DFT results

compound, space group, system, functional, remark, result, observed
Y8V7SiO32, I-4, -, B3LYP, -, calculated E_gap 1.1 eV, -
tetragonal KNaLaNbO5, "P4/nmm, No. 129", -, r²SCAN, -, ε_elec from r2SCAN 3.39, -
Dy2Co2Ga, Immm, -, revTPSS, -, density 9.73 g/cm3; density of states at the Fermi energy 0.65 per eV per atom, -
orthorhombic SrScNi, "Cmcm, No. 63", -, r²SCAN, -, formation energy per atom -0.2 eV/atom, -
monoclinic Cu2ZnSiTe2Se2, "C2, No. 5", point defect V_Zn⁰, r2SCAN+rVV10, -, vacancy-induced change in total magnetic moment 0.00 μB, -
tetragonal YThMn4Ge4, "P4/mmm, No. 123", -, r²SCAN, -, net spin moment 0.0 μB per atom, -
δ-Ni3Sb(021) surface, -, without spin polarization, r²SCAN, -, work function 4.7 eV, -
monoclinic Ni3PtSi4, "Pm, No. 6", -, r²SCAN, -, shear modulus 93 GPa; E 238 GPa, -
Ca8ZrTi7O24, I4/m, (114) surface, r²SCAN, -, surface energy σ 1.2 J m-2, -
cubic cesium hexachlorogermanate (Cs2GeCl6), "Fm-3m, No. 225", -, r2SCAN+rVV10, -, formation energy per atom -1.7 eV/atom, "formation enthalpy = -1451 kJ/mol (single crystal, 298 K)"
tetragonal Ag2BeSiS4(110) surface, "I-4, No. 82", -, r2SCAN+rVV10, a learned potential puts a cut that couldn't be used 0.07 J/m² lower, depth of the valence band maximum below the vacuum level in semilocal DFT 5.99 eV; electron affinity at the semilocal level 3.29 eV, -
rhombohedral Ca4PtO6, "R-3c, No. 167", -, r²SCAN, -, net spin moment 0.0 μB per atom, -
α-lead(II) oxide, -, -, r2SCAN+rVV10, -, density 9.30 g/cm3; E_compound − E_competing phases -198 meV/atom; cohesive energy per atom 4.21 eV/atom, "density = 9.13 g/cm³ (α), cohesive energy = 3.4214 eV per atom (red, 0 K)"
cubic Ti8ON7, "Fm-3m, No. 225", -, r2SCAN+rVV10, -, formation energy per atom -2.1 eV/atom, -
HfZr2N2, Immm, -, HSE, -, calculated E_gap 0.0 eV, -
MgCd4Se5, I-4, (121) surface, r2SCAN+rVV10, -, surface energy σ 0.7 J m-2, -
perovskite YGaO3, -, -, "the study of doping limits (r2SCAN, against HSE06's band edges)", -, p-type Fermi level limit above Ev 1.15 eV; E_CBM − E_pin for n-type doping 1.23 eV, -
rhombohedral Ca3SnSe4(0001) surface, "R-3m, No. 166", -, r2SCAN+rVV10, -, ionization potential (IP) 5.2 eV, -
BaSb2, P21/m, -, r2SCAN+rVV10, -, formation energy per atom -0.9 eV/atom, -
monoclinic ScAl3N4, "Cm, No. 8", -, HSE, -, calculated direct band gap 5.11 eV, -
tetragonal MgZrN2, "I41/amd, No. 141", -, r2SCAN+rVV10, -, formation energy per atom -1.7 eV/atom, -
monoclinic SrGa4O7, "C2/c, No. 15", point defect Cl_i, r²SCAN, -, Eb of one added Cl atom -0.91 eV; ΔV on adding one Cl atom 6.8 Å^3; change in total cell magnetisation on addition of one chlorine atom 1 μB, -
monoclinic BaWN3, "P21/c, No. 14", -, r²SCAN, -, ε_elec from r2SCAN 7.12, -
orthorhombic BeGeN2, "Pna21, No. 33", -, r²SCAN, -, B0 208 GPa, -
triclinic CeHf7O16, "P1, No. 1", -, HSE, -, formation energy per atom -3.6 eV/atom, -
orthorhombic Ca2MnGaO5(101) surface, "Ima2, No. 46", -, r²SCAN, -, surface energy σ 1.3 J m-2, -
orthorhombic Nb3Be3Ga2(010) surface, "Cmcm, No. 63", -, r²SCAN, -, work function 4.8 eV, -
orthorhombic MgIn2GeN4(100) surface, "Pmn21, No. 31", -, r2SCAN+rVV10, -, surface energy σ 1.9 J m-2, -
trigonal Ca24FeRu5O36, "P-3, No. 147", -, r²SCAN, -, density 4.16 g/cm3; E_compound − E_competing phases 26 meV/atom; cohesive energy per atom 5.55 eV/atom; density of states at the Fermi energy 0.11 per eV per atom, -
hexagonal LiAuGa, "P63/mmc, No. 194", -, r²SCAN, -, elongation of the Wulff shape 1; flatness of the Wulff polyhedron 1.499; area fraction of the dominant facet family in the Wulff shape 43 %; surface energy weighted by Wulff facet area fractions 0.82 J m-2; energy of formation of a 5 nm nanocrystal -0.392 eV/atom; ECS sphericity 0.95, -
hexagonal FeWN2, "P63/mmc, No. 194", -, r²SCAN, -, formation energy per atom -0.4 eV/atom, -
tetragonal Ba3CdO(310) surface, "I4/mcm, No. 140", -, r2SCAN+rVV10, -, work function 2.5 eV, -